Calculated properties

At the r2SCAN level, zinc blende BePo shows a calculated E<sub>gap</sub> of 1.99 eV.
At the DD-RSH-CAM with spin-orbit coupling level, Cd4ZnTe5 in I-4 shows a calculated E<sub>gap</sub> of 1.80 eV. In the lab, Cd0.8Zn0.2Te (alloy, F-43m) shows an optical gap of 1.57 eV (300 K, transmission cut-on energy, optical transmission).
At the HSE06 level, MgAl<sub>2</sub>SiN<sub>4</sub> in Pmn2<sub>1</sub> shows a calculated E<sub>gap</sub> of 5.66 eV.
According to HSE06, In<sub>2</sub>Ge<sub>2</sub>O<sub>7</sub> in P2<sub>1</sub>/c has a calculated E<sub>gap</sub> of 3.74 eV. Experiment gives In2Ge2O7 (C2/m) a band gap of 4.43 eV.